Computed values

[r2SCAN+U] Mg3Ni3PdO8 (R-3m, no. 166): K/G = 1.67, longitudinal sound velocity = 7.36 km/s, vt = 4.24 km/s, average elastic wave velocity vm = 4.71 km/s, Debye temperature = 653 K, amorphous limit of the lattice thermal conductivity = 1.9 W m⁻¹ K⁻¹
[r2SCAN+rVV10] MgSb (Pbca): conduction-band density-of-states effective mass = 1.4 m0, conduction-band effective DOS at room temperature = 4.2e+19 cm⁻³, gap to the next-higher conduction band = 0.18 eV, mh = 0.57 m0, effective hole mass for density of states calculations = 1.1 m0, effective density of states in the valence band at room temperature = 3e+19 cm⁻³
[r2SCAN+U] LuFe2O4 (Pm): normalized volume derivative of the magnetic moment, (V/M)(dM/dV) = 0.01, bulk modulus = 160 GPa; vs lab value: bulk modulus 170 GPa (M2 monoclinic Pm high-pressure form, powder, 298 K, high-pressure phase, extrapolated to zero pressure, synchrotron XRD)
[r²SCAN] MgMoO4 (P2/c): elastic modulus c11 = 199 GPa, elastic modulus c12 = 122 GPa, elastic modulus c13 = 103 GPa, elastic modulus c22 = 203 GPa, elastic modulus c23 = 104 GPa, elastic modulus c33 = 151 GPa
[r2SCAN + spin-orbit coupling] Y3Ga5SiO14 (P3, no. 143): spin splitting of the valence band = 1 meV, conduction-band spin splitting = 0.00 meV
[r²SCAN] half-Heusler TmNiBi (remark: 4f levels left out): energy above hull (E_hull) = 0.0 meV atom⁻¹, crystal density = 11.22 g cm⁻³, formation energy with SOC = -0.725 eV atom⁻¹
[r²SCAN] Y2TiPt3Ga4 (P-4m2) (remark: metallic, and in good metals electrons carry most of the heat): K/G = 4.77, longitudinal sound velocity = 4.07 km/s, vt = 1.65 km/s, average elastic wave velocity vm = 1.87 km/s, Debye temperature = 210 K, amorphous limit of the lattice thermal conductivity = 0.59 W m⁻¹ K⁻¹
[r²SCAN] Ba2Cu4GaGe3 (P-4m2, no. 115): width of the hyperbolic region = 0.00 eV, mean imaginary part of the interband dielectric function from 800 to 2500 nm = 27
[r²SCAN] AgBSe2 (C2/c, no. 15): modulus of rigidity = 20.9 GPa, Young's modulus of elasticity = 54.6 GPa, transverse contraction ratio = 0.31, crystal density = 6.02 g cm⁻³, bulk modulus = 43.0 GPa, elastic anisotropy index Aᵁ = 1.9
[r²SCAN] RhIn2 (P4/mmm, no. 123): cell volume per atom = 21 Å³/atom
[r²SCAN] Mg4Pt2Zn (R-3m, no. 166): EFG Vzz (Zn) = 0.57 ×10²¹ V/m², asymmetry parameter of the electric field gradient at Zn = 0.00, magnitude of e²qQ/h at the Zn site = 1.67 MHz, highest-frequency Zn NQR line = 0.501 MHz
[HSE] PaP2S6 (P42/m, no. 84): calculated electronic band gap = 2.3 eV